Crystal, Space group, Case, Functional, Remark, Result
gaseous Mo(O)MeCl⁻, -, "doublet, anion of: chloro(methyl)oxomolybdenum", ωB97X-D3(BJ), -, Hirshfeld-partitioned spin population of the methyl fragment 0.04; Hirshfeld spin density on Cl 0.04
molecular N2 at an interstitial site in a-InGaZnO4 generated with a cooling rate of 3 K/ps, -, "Fermi energy at the conduction band edge, relative to gaseous N2", HSE06 (relaxed in HSE06), a learned potential made the glass; not checked against measurements; without dispersion, site-to-site standard deviation of the formation energy E_f in the 0 charge state (sites beside voids) 0.25 eV
Σ5 (001) twist grain boundary in CsCl-type IrAl, -, -, PBEsol + Landauer transport, the same calculation in r2SCAN missed its lab check on pure metals' clean boundaries; a lower structure may exist, "resistance-area product 12.4 fΩ m²; average reflection probability R 81.0 %; area-normalised Landauer conductance, G/A 0.06532 ×10¹⁵ S/m²"
reaction Mo(PhEt)2* → Mo(cyclo[C(CHCH3)CHCHCHCHCH])(PhEt)* + H* on Mo(110) precovered with 4.6 O per nm², -, "1.75 nm² cell, PhEt: ethylbenzene", harmonic transition-state theory on rev-vdW-DF2, "this method missed its lab check on clean surfaces' barriers; any barrier to entering the layer is left out; may be too fast, as any rise to the separated fragments isn't counted", decadic logarithm of the reactive sticking coefficient at 300 °C in the absence of blocking by the layer 0.0
gaseous V(tBu)4, -, -, ωB97M-V//PBE0-D3(BJ), -, electronic ground-state spin multiplicity 2
wurtzite AlN, P63mc, "P on N's site, charge +3, spin 1/2, about C1 symmetry, nucleus: Al with 3 N at 1.82 to 1.87 Å and 1 P at 2.22 Å, 2.22 Å from the atom with the most spin", DD-PBE0 on HSE06 geometries, "a lower, rearranged state exists; the isotropic part lacks core polarization", a_iso(²⁷Al) -13.8 MHz; ²⁷Al anisotropic hyperfine constant b (A∥ = a + 2b) -0.18 MHz
"P42/nmc tetragonal Hf0.5Zr0.5O2, Dy on 6.25% of cation sites, compensating O vacancies on 1.56% of O sites", -, "0 GPa, Hf15Zr15Dy2O63 quasirandom supercell, single configuration", r²SCAN+rVV10, -, cell volume per cation 33.43 Å^3
dissociative ionization of gas-phase SnF2(NH2) by electron impact to give SnF(NH2)⁺ + F + 2e⁻, -, -, B2GP-PLYP-D3(BJ)//ωB97X-D3(BJ), not checked against measurements, thermochemical reaction threshold ΔE(0 K) 11.87 eV
gas-phase dissociation AlMe2(SiCl3)⁺ (rearranged) → AlMe(SiCl3) + CH3⁺, -, -, ωB97M-V//ωB97X-D3(BJ), not checked against measurements, reaction energy for dissociation at 0 K 4.95 eV
amorphous In-Ga-Zn oxide (In:Ga:Zn = 2:1:2), -, "Ga atom (bonded to 4 O; 3.71 Å from the defect) at an O vacancy (charge 0; the missing O was bonded to 3 In; nearest metals In at 1.8 Å, In at 1.9 Å, In at 2.5 Å, In at 3.2 Å and Zn at 3.5 Å)", HSE06 on r²SCAN geometries, such values missed their lab check; a learned potential made the glass, ⁷¹Ga C_Q -18.9 MHz
monoclinic hafnia, P21/c, "F_O–F_O complex, charge -1, spin 1/2, on the O site with 3 Hf at a mean 2.08 Å and the O site with 3 Hf at a mean 2.08 Å, about C1 symmetry, nucleus: Hf with 6 O at 2.03 to 2.34 Å, 3.08 Å from the atom with the most spin", DFT-HSE06, -, net spin within the atom's Voronoi cell 0.171 electrons; net s-electron spin within the atom's projector augmented-wave sphere 0.001 electrons; PAW-sphere p spin population of the atom 0.003 electrons; d-orbital spin population in the atom's PAW sphere 0.122 electrons
Ti2AlC MAX phase, P63/mmc, r2SCAN structure, DFT-r2SCAN, -, ballistic conductance per unit area across the (0001) plane 0.182 ×10¹⁵ S/m²; ballistic conductance per unit area across the (10-10) plane 0.542 ×10¹⁵ S/m²; ballistic conductance per unit area across the (11-20) plane 0.520 ×10¹⁵ S/m²; ballistic conductance per unit area across the (10-11) plane 0.538 ×10¹⁵ S/m²
F⁻-induced Sc–N bond scission in the ScN model cluster Sc(OH)2(H2O)-NHSc(OH)2(H2O) in water, -, "3 additional explicit water molecules, 1 M etchant, pathway in which the metal first binds the incoming group", r²SCAN-D4/SMD//B3LYP-D4, "this method missed its lab check; includes the metal's uptake of water; the metal may hold too few waters; forms with a further bridge, which can be much lower, were left out", "G(reactant complex) − G(separated reactants) at 25 °C -36.1 kJ/mol; activation free energy from the separated reactants to the first transition state (Sc–F bond formation) at 25 °C -17.5 kJ/mol; ΔG(separated reactants → intermediate) at 25 °C, with the bond still intact and a new ligand other than water on the metal -76.1 kJ/mol; G_rel of transition state 2 (H transfer and Sc–N bond rupture, 25 °C, zero at the isolated reactants) -39.5 kJ/mol; Gibbs free energy change from the separated reactants to the product complex at 25 °C -117.3 kJ/mol"
gas-phase abstraction pathway from GeH4 + CH3 to GeH3 + CH4, -, -, ωB97M-V//ωB97X-D3(BJ), -, heat of reaction ΔH at 298 K -84.0 kJ/mol; ΔGr at 1 bar and 100 °C -85.2 kJ/mol; ΔGr at 1 bar and 200 °C -85.3 kJ/mol; ΔGr at 1 bar and 300 °C -85.1 kJ/mol; ΔGr at 1 bar and 400 °C -84.8 kJ/mol
cerium dioxide, Fm-3m, "fluorite structure, (111)[11-2] shear, other stress components relaxed", DFT-r2SCAN, past the first instability in r2SCAN, strain along the plane normal under 21% shear 3.6 %; strain along the plane normal under 24.5% shear 4.3 %; strain along the plane normal under 28% shear 4.8 %; strain along the plane normal under 31.5% shear 4.6 %; strain along the plane normal under 35% shear 3.2 %
"Mg and Nb co-doped wurtzite GaN (33.3% and 16.7% of cation sites, respectively)", -, "zero stress, single Ga24Mg16Nb8N48 SQS, monodomain state", r²SCAN+rVV10, not checked against measurements, stiffness matrix element C11 259 GPa; stiffness matrix element C12 121 GPa; stiffness matrix element C13 100 GPa; stiffness matrix element C33 200 GPa; stiffness matrix element C44 73 GPa
gas-phase reaction CoCp2 + SiH(NH2)3 → CoHCp + Si(NH2)3(cyclo[CHCHCHCHCH]), -, second reactant: a molecular model of a hydride on nitride; surface modeled: silicon nitride, ωB97X-D3(BJ), "another of the model's groups binds in the highest saddle, which may lie too low", molar activation entropy from infinitely separated reactants along the doublet reaction path at 1 bar and 298 K -186.9 J/(mol K); ZPE correction to the doublet barrier height measured from the isolated reactants 9.5 kJ/mol
the reaction CHCHCHCCO* → CHCHCH* + CCO* on Cu(111), -, -, optB88-vdW//rev-vdW-DF2, the same calculation in rev-vdW-DF2 missed its lab check, activation barrier relative to the adsorbed reactant 0.83 eV
silver, Fm-3m, "freestanding NW (wire axis ∥ [100], D = 1.55 nm), 45 atoms per unit cell", DFT-r2SCAN, this method missed its lab check on elements' work functions, work function Φ 4.15 eV
free-standing (-111) slab of monoclinic (P21/c) Hf0.5Zr0.5O2 with 2 cation layers, -, "alternate-plane Hf/Zr ordering, with in-plane lattice relaxation, areas of the bulk-truncated slab, bare surfaces", one-shot HSE06 on r²SCAN+rVV10 orbitals and geometries, not checked against measurements; the k-mesh can miss a band edge, "E_vac − E_CBM(bulk) at the surface with the higher vacuum level 2.52 eV; electron affinity χ of the lower-E_vac face, referenced to the bulk conduction band minimum 2.40 eV"
formation of the WF4⁺/F⁻ ion pair in electron collisions with free WF5 molecules, -, -, r²SCAN-D4//ωB97X-D3(BJ), not checked against measurements, thermochemical reaction threshold ΔE(0 K) 10.28 eV
gaseous InCl(OiPr)⁻, -, "singlet, anion of: chloro(isopropoxo)indium", ωB97X-D3(BJ), -, In-Cl internuclear distance 2.577 Å; In-O internuclear distance 2.097 Å; angle between the In–Cl and In–O bonds 96 °
"surface-bound SiH3CH3 on (210)-oriented TiSi (silicon termination, axial lengths b < c < a)", -, -, optB88-vdW//rev-vdW-DF2, the same calculation in rev-vdW-DF2 missed its lab check, adsorption energy E_ads (negative = bound) -1.09 eV; E_f [CH4(g)/SiH4(g)/H2(g) reference] -0.85 eV
Al-doped polar orthorhombic HfO2 (Pca2₁) with Al on 12.5% of cation sites and charge-compensating vacancies on 3.12% of O sites, -, "fully relaxed (zero stress), one Hf28Al4O62 SQS realization, single ferroelectric domain, Voigt axes 1 ∥ long lattice vector and 3 ∥ P counted from fluorite", r²SCAN+rVV10, not checked against measurements; a more distorted form of the stress-free polar phase is lower, piezoelectric coefficient e33 -2.44 C m⁻²; piezoelectric coefficient e31 -2.36 C m⁻²; piezoelectric coefficient e32 -1.68 C m⁻²; piezoelectric coefficient e15 -0.22 C m⁻²; piezoelectric coefficient e24 0.46 C m⁻²